| formula | symmetry | functional | result |
|---|---|---|---|
| CdSiSb2 | I-42d | Meep, on r2SCAN+rVV10 with the gap of HSE06 | wire-grid extinction ratio at 365 nm 47.5 dB; wire-grid transmittance at 365 nm 60 % |
| Cs6Al4O10 | Imm2, orthorhombic | r2SCAN | formation energy -2.37 eV/atom |